First-principles data

Q: What does r2SCAN+rVV10 give for KZnSnTe3 (P21/m)?
A: The density of electronic states at εF is 0.30 per eV per atom.

Task: estimate the DFT-r2SCAN result for SrRh3Si2 (Imma, #74).
Answer: density of electronic states at εF 0.34 per eV per atom